Computed values

With ωB97M-V/C-PCM//B3LYP-D4, we obtain for the reaction of the HF2⁻ anion with Ga(OH)F(H2O)–NHGa(OH)2(H2O) (model compound for GaN) that cleaves the Ga–N linkage in water (3 further explicit waters, etchant at 1 mol/L, a path on which the metal first binds the new group) (remark: this method missed its lab check; includes the metal's uptake of water; the metal may hold too few waters; forms with a further bridge, which can be much lower, were left out) a Gibbs energy of the reactant complex relative to the separated reactants (25 °C) of -0.2 kJ/mol, a Gibbs energy of the first transition state relative to the separated reactants (Ga-F forms, 25 °C) of 10.1 kJ/mol, a Gibbs energy of the first intermediate relative to the separated reactants (with the bond whole and a new group other than water on the metal, 25 °C) of -39.9 kJ/mol, a Gibbs energy of the second transition state relative to the separated reactants (Ga-F forms, 25 °C) of -10.2 kJ/mol, a Gibbs energy of the second intermediate relative to the separated reactants (with the bond whole and a new group other than water on the metal, 25 °C) of -47.5 kJ/mol and a Gibbs energy of the third transition state relative to the separated reactants (Ga-N breaks and H transfer, 25 °C) of 17.5 kJ/mol.

With B3LYP-D4/C-PCM, we obtain for the first intermediate in the aqueous cleavage of the Si-B bond of SiF3-BH3⁻ (a cluster model of boron-doped silicon) by F⁻ (3 further explicit waters, etchant at 1 mol/L, associative path; at this point: adduct) (remark: continuum solvation is poor at so high a charge) a Si-B distance (bond to the leaving group) of 2.000 Å, a Si-O distance (new bond) of 1.740 Å and an angle between the new bond and the bond to the leaving group of 127 degrees.

Calculations on the gas-phase reaction MoO2I2 + (CH3)2NNH2 → MoO2(CH3N(CH3)NH)I + HI with PBE0-D3(BJ)//ωB97X-D3(BJ) (remark: the same calculation in ωB97M-V missed its lab check on transition metals' reaction enthalpies) yield a reaction enthalpy at 298 K of -3.0 kJ/mol.

Calculations on the reaction CH3OH* → CH3O* + H* on Ru(0001) precovered with 0.6 cymene per nm² (1.59 nm² cell, cymene: p-cymene) with r²SCAN+rVV10//rev-vdW-DF2 (remark: the same calculation in rev-vdW-DF2 missed its lab check on clean surfaces' barriers) yield an activation barrier from the adsorbed reactant of 0.73 eV and a reverse activation barrier from the separately adsorbed products of 1.43 eV.

Calculations on an In atom (bonded to 6 O; 2.63 Å from the defect) at interstitial H (charge +1; as a hydroxyl; nearest metals Ga at 2.3 Å, In at 2.6 Å, In at 2.8 Å, Ga at 3.1 Å and In at 3.2 Å) in amorphous In-Ga-Zn oxide (In:Ga:Zn = 2:1:1) with LAK on r²SCAN geometries (remark: such values missed their lab check, which had only other elements; a learned potential made the glass; includes a lasting rearrangement of the glass) yield a quadrupole coupling C_Q of ¹¹⁵In of 119 MHz.

Calculations on an O atom (in C2H6GaO; bonded to H and Ga; accepting an H bond from O, donating an H bond to O) of the adsorbed product of the step O-GaEt2* + H2O → O-GaEt(OH)* + C2H6 (earlier: GaEt3 binds at O-H and loses Et as C2H6) on rutile SnO2(110) bearing terminal and bridging OH at 4.7 and 4.7 nm⁻² respectively (coverage 0.78 per nm²) with HSE06 ΔSCF on r²SCAN+rVV10 geometries (remark: not checked against measurements; the product may have lower forms) yield a core-level O 1s binding-energy shift (relative to O bonded to 2 H in gaseous H2O) of -3.41 eV.

Calculations on an O atom (bonded to 1 In, 1 Ga and 2 Zn; 3.98 Å from the defect) at interstitial H (charge +1; as a hydroxyl; nearest metals Ga at 2.3 Å, Zn at 2.4 Å, Zn at 2.5 Å, Zn at 2.5 Å and Ga at 2.9 Å) in amorphous InGaZnO4 of low density (5.53 g/cm³) with r2SCAN meta-GGA (remark: not checked against measurements; a learned potential made the glass; without the cell's charged background, about 0.2 eV higher per unit of positive charge; with the core hole its sign may differ) yield an initial-state O 1s binding-energy shift (relative to its element's mean in the defect-free film) of -0.04 eV and an initial-state O 1s binding-energy shift (relative to the same atom without the defect) of -0.06 eV.

With RPBE, we obtain for silicon carbide (SiC) (F-43m) (in shear on (110) along [1-10], other stresses relaxed) (remark: not checked against measurements; another distortion may set in much earlier) an engineering shear strain at the peak stress of 49 %.

Calculations on a freestanding Hf0.5Zr0.5O2 membrane with (101) faces and 6 cation layers, derived from the tetragonal P42/nmc polymorph (indexed on a 3.6 × 3.6 × 5.2 Å cell, Hf and Zr in alternate planes, bare, doped with 2 Dy for Hf and 1 O vacancy per 45 Å² cell, dopants in the outermost cation layer) with r²SCAN+rVV10 (remark: not checked against measurements; the doped film is only metastable) yield a solution energy (taking up bixbyite Dy2O3 and giving off monoclinic HfO2) of -0.847 eV per Dy and a change on doping in the vacuum-level step (face near the dopants minus far face) of -0.11 eV.

Calculations on a Mn_B center in cubic boron arsenide with DD-RSH-CAM yield a distance from the Mn atom to its nearest neighbour, As (charge +1) of 2.35 Å, a displacement of the Mn atom from the lattice site (charge +1) of 0.05 Å, a distance from the Mn atom to its nearest neighbour, As (charge 0) of 2.32 Å, a displacement of the Mn atom from the lattice site (charge 0) of 0.02 Å, a distance from the Mn atom to its nearest neighbour, As (charge -1) of 2.30 Å and a displacement of the Mn atom from the lattice site (charge -1) of 0.04 Å.

Calculations on the V_O–W_Hf pair in monoclinic hafnium oxide (P21/c) (charge +2, spin 1, on the O site with 3 Hf at a mean 2.08 Å, about C1 symmetry, nucleus: O with 1 W at 2.00 Å and 2 Hf at 2.12 to 2.14 Å, 2.0 Å from the atom with the most spin) with HSE06 hybrid DFT yield an isotropic ¹⁷O hyperfine coupling a of -0.05 MHz, an axial ¹⁷O hyperfine coupling b (A∥ = a + 2b) of -3.66 MHz, a net spin on the atom (in its Voronoi cell) of 0.100 electrons and a net p spin on the atom (in its PAW sphere) of 0.029 electrons.

With ωB97X-D3(BJ), we obtain for the gas-phase oxidative addition Mo(CH2CHCH2)Cp(CO) + HI → MoH(CH2CHCH2)CpI(CO) (remark: the path may end in a higher isomer of the product) a I-H distance (broken bond, in the product) of 4.25 Å.

Calculations on Pt on Si's site next to Sn on Si's site in diamond cubic Si (Fd-3m) (charge -1, spin 1/2, about C1 symmetry, nucleus: Si with 4 Si at 2.36 Å, 5.9 Å from the atom with the most spin, mean of 2 alike) with DD-PBE0 on HSE06 geometries (remark: sensitive to the k-mesh; rough, as it's sensitive to the k-mesh; the isotropic part lacks core polarization) yield an isotropic ²⁹Si hyperfine coupling a of -32.2 MHz and an axial ²⁹Si hyperfine coupling b (A∥ = a + 2b) of -3.82 MHz.

With ωB97M-V/SMD//B3LYP-D4 with no outer waters and a literature proton hydration energy, we obtain for the acid dissociation [WOCl(OH)2(H2O)2] ⇌ [WOCl(OH)3(H2O)]⁻ + H⁺ in water (remark: this method missed its lab check; the method's mean absolute error on like measurements is 4.1 log units) a pKa at 25 °C of 0.8 and a standard Gibbs energy of reaction at 25 °C of 4.7 kJ/mol.

With r2SCAN meta-GGA, we obtain for S on N's site next to a vacancy of Al in wurtzite AlN (P63mc) (net spin 3 μB at charge +1 and 2 μB at charge 0) (remark: the spin is unsure; such energies were too low in their lab check) a vertical emission energy if radiative (electron capture at charge +1) of 3.31 eV, a vertical photoionization energy (electron release from charge 0) of 4.51 eV, a vertical emission energy if radiative (hole capture at charge 0) of 0.39 eV and a vertical photoionization energy (hole release from charge +1) of 1.60 eV.

Calculations on the aqueous cleavage of the Si-As bond of SiH2(OH)-AsH2 (a cluster model of arsenic-doped silicon) by water (helped by NH3) (3 further explicit waters, etchant at 1 mol/L, associative path) with ωB97M-V/C-PCM//B3LYP-D4 (remark: this method missed its lab check) yield a Gibbs energy of the product complex relative to the separated reactants (25 °C) of -33.8 kJ/mol.

Calculations on a Li_i center in normal spinel magnesium aluminate with DD-RSH-CAM yield a distance from the Li atom to its nearest neighbour, Mg (charge +1) of 2.03 Å.

Calculations on the aqueous equilibrium [Pb(C2O4)(H2O)2] + C2O4²⁻ ⇌ [Pb(C2O4)2]²⁻ + 2 H2O (ligand, in any protonation state: oxalate) with PBE0-D3(BJ)/SMD//B3LYP-D4 with no outer waters (remark: the same calculation in ωB97M-V/SMD missed its lab check; the method's mean absolute error on like measurements is 10.0 log units) yield a log10 of the binding constant at 25 °C of 8.0.

Calculations on a Zn atom (bonded to 4 O; 3.42 Å from the defect) at interstitial H (charge -1; as a hydroxyl; nearest metals Zn at 2.4 Å, In at 2.5 Å, In at 2.5 Å, Ga at 2.7 Å and Ga at 2.7 Å) in a-InGaZnO (In:Ga:Zn = 2:3:1) with HSE06 on r²SCAN geometries (remark: such values missed their lab check; a learned potential made the glass; metals trap two of the electrons, and in HSE06 such forms are almost never as stable as charge +1; the sign means little, as η is near 1) yield a quadrupole coupling C_Q of ⁶⁷Zn of -9.1 MHz.

Measurements on Co (Fm-3m) find a mean surface energy of 1.95 J/m² (solid-vapour, near melting point). With DFT (PBEsol), we obtain for the (301) facet of cobalt (Co) (Fm-3m) (unreconstructed, vicinal to (100)) (remark: not checked against measurements) a surface energy of 3.13 J/m2.

Calculations on the gas-phase reaction MoH2Cp2 + SiH(OSiH3)3 → MoH(Si(OSiH3)3)Cp2 + H2 (second reactant: a molecular model of a hydride; surface modeled: silica) with ωB97M-V//ωB97X-D3(BJ) yield a Eckart tunneling factor at the highest transition state (100 °C) of 1.1, a Eckart tunneling factor at the highest transition state (200 °C) of 1.1, a Eckart tunneling factor at the highest transition state (300 °C) of 1.1 and a Eckart tunneling factor at the highest transition state (400 °C) of 1.

With r²SCAN+rVV10, we obtain for beryllium- and germanium-codoped wurtzite AlN, with 4.17% and 4.17% of cation sites occupied, respectively (stress-free, one quasi-random Al44Be2Ge2N48 cell, uniform polarization reversal through the layered hexagonal structure) (remark: not checked against measurements) a switching barrier of 247.2 meV per formula unit, an energy of the reversed state relative to the start, with the dopants left in place of 0.5 meV per formula unit and a spontaneous polarization (half the charge switched along c) of 136.2 μC/cm².

With RPBE on r²SCAN geometries, we obtain for vacancy-assisted K migration in tantalum hemicarbide (Ta2C) (P-3m1) (on Ta's site, paired with a vacancy of Ta) (remark: not checked against measurements; activation energies built on it missed their lab check) a migration barrier (within the (001) plane) of 4.89 eV, a upper bound on the migration barrier (in all three dimensions) of 7.37 eV and a top of the highest hop in which the guest moves (above the lowest guest-vacancy pair) of 2.83 eV.

With HSE06 ΔSCF, we obtain for a Zn atom (bonded to 4 O at 1.88 to 2.02 Å; 1.5 Å from the defect's centre; 2.3 Å into the amorphous In3GaZn2O8 from the interface) at an In vacancy with added H (charge -2; 2.3 Å into the amorphous In3GaZn2O8 from the interface) in a stack of amorphous Al2O3 on amorphous In3GaZn2O8 (remark: atoms' shifts narrowly missed their lab check; one small model of the interface; includes a wider rearrangement of the stack; atoms move off their sites) a core-level Zn 2p binding-energy shift (relative to the same atom without the defect) of -0.61 eV.